Calculated properties

LDA gives the (11-20) face of MgSnN2 [R3m] (6.7 Å thick) an E_vac − E_CBM of 4.91 eV. PBE predicts that the (11-20) surface of Al2PAs [R3m] (5.9 Å film) has an E_vac − E_CBM of 5.17 eV. LDA predicts that the (11-20) surface of YScAlN3 [P3m1] (7.9 Å film) has an E_vac − E_CBM of 2.80 eV. HSE06 gives the (11-20) face of LaYO3 [P-3m1] (5.6 Å thick) (remark: doubtful: the cell's symmetry or starting geometry may have kept it from a lower structure) an E_vac − E_CBM of 1.15 eV. PBE gives the (100) face of Al5NP4 [Imm2] (3.7 Å thick) an E_vac − E_CBM of 3.79 eV. PBE+D3(BJ) predicts that an atomically thin sheet of BiSbSe2Te [C2/m] (1 layer thick) has an E_vac − E_CBM of 4.67 eV. LDA gives the (010) face of Al5PAs3Sb [Cm] (8.1 Å thick) an E_vac − E_CBM of 4.23 eV. optB86b-vdW gives a (11-20) thin film of ZnSiPAs (film thickness ~8 Å, plane indexed on the ordered lattice, Bi replacing the outermost As atoms) an E_vac − E_CBM of 4.21 eV. HSE06 predicts that an atomically thin sheet of SnO (remark: doubtful: the cells may differ in a second way, such as a distortion that only some of them made, so their differences needn't come from the stated change) has an E_vac − E_CBM of 2.23 eV. TPSS gives the (110) face of NbN [I41md] (7.2 Å thick) an E_vac − E_CBM of 2.50 eV. PBE gives the (010) face of NaLiAl2O4 [C2/m] (5.7 Å thick) an E_vac − E_CBM of 1.94 eV. Experiment gives Al2O3 (phase not stated) an electron affinity of 1.92 eV. HSE06@PBE gives the (100) surface of theta-Al2O3 [C2/m] (17.3 Å film) an E_vac − E_CBM of 2.10 eV.